{"compound": "GaBaNaS3", "space_group": "Pnma", "method": "r²SCAN", "energy spacing of the two uppermost valence bands [eV]": 0.00}
{"compound": "ordered ZrAs0.5P0.5", "space_group": "R3m", "method": "r²SCAN", "real permittivity ε′ at 633 nm": 6.5, "dielectric loss factor ε″ at 633 nm wavelength": 22}
{"compound": "Sc6BTe5", "space_group": "C2/m", "method": "r²SCAN", "elastic constant C11 [GPa]": 111, "elastic constant C12 [GPa]": 34.6, "elastic constant C13 [GPa]": 37.7, "elastic constant C22 [GPa]": 104, "elastic constant C23 [GPa]": 35.5, "elastic constant C33 [GPa]": 110}
{"compound": "CsCrN6H18Cl4O8", "space_group": "R-3", "method": "r2SCAN+U+rVV10", "shear modulus G [GPa]": 8.0, "elastic modulus [GPa]": 21.5, "Poisson's ratio ν": 0.34, "crystallographic density Dx [g/cc]": 2.26, "K [GPa]": 21.8, "universal anisotropy": 1.5}
{"compound": "La2CuIn", "space_group": "Fm-3m", "method": "r²SCAN", "La 5d partial density of states at the Fermi level per eV per La atom": 1.11, "La 4f partial density of states at the Fermi level per eV per La atom": 0.092, "Cu 3d partial density of states at the Fermi level per eV per Cu atom": 0.19, "In 5s partial density of states at the Fermi level per eV per In atom": 0.029, "In 5p partial density of states at the Fermi level per eV per In atom": 0.68}
{"compound": "Ni5GaSi", "space_group": "P4/mmm", "method": "r²SCAN", "imaginary part of the interband dielectric function at 0.5 eV": 52, "imaginary part of the interband dielectric function at 0.75 eV": 44, "imaginary part of the interband dielectric function at 1 eV": 63, "imaginary part of the interband dielectric function at 1.25 eV": 49, "imaginary part of the interband dielectric function at 1.5 eV": 38, "imaginary part of the interband dielectric function at 2 eV": 17}
{"compound": "Co4Sr6O13", "space_group": "C2/m", "method": "r2SCAN+U", "elastic constant C11 [GPa]": 231, "elastic constant C12 [GPa]": 76.7, "elastic constant C13 [GPa]": 74.2, "elastic constant C22 [GPa]": 214, "elastic constant C23 [GPa]": 54.3, "elastic constant C33 [GPa]": 220}
{"compound": "PuTl3Cl6", "space_group": "P21/c", "method": "HSE06", "computed minimum direct band gap [eV]": 3.57}
{"compound": "CsCm2Br6", "space_group": "P-31m", "method": "r2SCAN+rVV10 shifted to the HSE06 gap", "refractive index in the long-wavelength limit": 2.23, "ε_inf": 4.97, "real refractive index (589 nm)": 1.80, "birefringence Δn at long wavelengths": 1.086, "refractive-index anisotropy at 589 nm": 0.256, "direct optical absorption onset E_onset at 1 μm⁻¹ [eV]": 0.69}
{"compound": "Na4H2O", "space_group": "Pbam", "method": "r²SCAN", "computed band gap [eV]": 2.67}
{"compound": "W2GdLiO8", "space_group": "P2/c", "method": "r²SCAN", "size of the Gd NMR quadrupolar coupling CQ [MHz]": 430, "maximum gadolinium nuclear quadrupole resonance (NQR) frequency [MHz]": 241, "Vzz(W) [×10²¹ V/m²]": -25.5, "η of the EFG at W": 0.91}
{"compound": "NpScBa2O6", "space_group": "C2/m", "method": "r²SCAN", "nearest-neighbour bond length d(Sc–O) [angstrom]": 2.12, "nearest-neighbour bond length d(Np–O) [angstrom]": 2.13, "nearest-neighbour bond length d(Ba–O) [angstrom]": 2.80}